Q: What does optB88-vdW//r2SCAN+rVV10 give for the reaction N-H* + Mo(NtBu)2(NMe2)2 → N-Mo(NtBu)2(NMe2)* + HNMe2 (Mo(NtBu)2(NMe2)2 = bis(tert-butylimido)bis(dimethylamido)molybdenum) at a full inhibitor layer of acetic acid (bound by AcOH + NH2* → C2H3O2* + NH3; 4.3 per nm²), less one molecule per cell, on amorphous Si3N4 with surface densities of 4.3 NH2 and 4.3 NH per nm² (A = 1.16 nm² per cell) (remark: not checked against measurements; an unconfirmed saddle; its edge-sharing tetrahedra may be unusually reactive; one patch of a glass that a learned potential made; the slab has a lower form)?
A: The transition-state energy (relative to the separated reactants) is 0.28 eV, the activation barrier (from the adsorbed state) is 1.55 eV and the shift of the transition-state energy by the inhibitor (inhibited less uninhibited surface, each at its best site) is 0.85 eV.

Task: estimate the rev-vdW-DF2//r2SCAN+rVV10 result for the reaction MoCl5 → MoCl4* + Cl* at a full inhibitor layer of trimethoxy(propyl)silane (bound by Si(nPr)(OMe)3 → SiC5H13O2* + CH2O* + ½ H2; 2.0 per nm²) on bare W(110) slab (A = 1.48 nm² per cell) (remark: not checked against measurements; an unconfirmed saddle; the reference layer relaxed to a lower form).
Answer: transition-state energy (relative to the separated reactants) -1.59 eV, activation barrier (from the adsorbed state) 0.79 eV and shift of the transition-state energy by the inhibitor (inhibited less uninhibited surface, each at its best site) 4.55 eV

Q: What does HSE06-D3(BJ)//r2SCAN+rVV10 give for the reaction [C7H18NO2Si]* + Ru(tmm)(CO)3 → [C7H18NO2Si]Ru(tmm)(CO)2* + CO (Ru(tmm)(CO)3 = tricarbonyl(trimethylenemethane)ruthenium) at a full inhibitor layer of (3-aminopropyl)triethoxysilane (bound by APTES + H* → SiC7H18NO2* + C2H6O; 1.4 per nm²), less one molecule per cell, on amorphous SiO2 with 4.1 OH per nm² (1.45 nm² cell) (remark: not checked against measurements; an unconfirmed saddle; one patch of a glass that a learned potential made; the slab has a lower form)?
A: The transition-state energy (relative to the separated reactants) is 1.63 eV and the activation barrier (from the adsorbed state) is 2.51 eV.

Q: What does r2SCAN+rVV10 give for the reaction Ru(tmm)(CO)3 → Ru(tmm)(CO)2* + CO* (Ru(tmm)(CO)3 = tricarbonyl(trimethylenemethane)ruthenium) at a full inhibitor layer of methanethiol (bound by MeSH → CH3S* + ½ H2; 6.3 per nm²) on bare Ru(0001) (1.57 nm² cell) (remark: not checked against measurements; from a constrained structure, not a true saddle; the inhibitors move aside, over an unknown barrier; the top may be a constrained point on the way into the layer)?
A: The transition-state energy (relative to the separated reactants) is 1.26 eV and the shift of the transition-state energy by the inhibitor (inhibited less uninhibited surface, each at its best site) is 5.20 eV.

Q: What does r2SCAN+rVV10 give for the reaction Mo(C6H6)2 → Mo(C6H6)* + C6H6 at a full inhibitor layer of aniline (bound by aniline + OH* → C6H6N* + H2O; 4.5 per nm²) on a-Al2O3 with an OH site density of 7.2 sites/nm² (A = 1.11 nm² per cell) (remark: not checked against measurements; a structure isn't fully relaxed; a surface atom is drawn up, over an unknown barrier; from a constrained structure, not a true saddle; one patch of a glass that a learned potential made; the slab has a lower form)?
A: The transition-state energy (relative to the separated reactants) is 9.08 eV, the activation barrier (from the adsorbed state) is 9.67 eV and the shift of the transition-state energy by the inhibitor (inhibited less uninhibited surface, each at its best site) is 8.17 eV.